DFT results

formula	symmetry	method	result
TiTa6Nb5	Immm	DFT (r2SCAN)	bulk resistivity times mean free path along the axis where the product is largest 8.13 ×10⁻¹⁶ Ω m²
BiPd2Y	Pmmn	DFT (r2SCAN)	bulk resistivity times mean free path along the axis where the product is largest 64.4 ×10⁻¹⁶ Ω m²
RuY3	Cmcm	DFT (r2SCAN)	bulk resistivity times mean free path along the axis where the product is largest 32.3 ×10⁻¹⁶ Ω m²
IrCo2	Pnma	DFT (r2SCAN)	bulk resistivity times mean free path along the axis where the product is largest 8.55 ×10⁻¹⁶ Ω m²; transport spin polarisation 3 %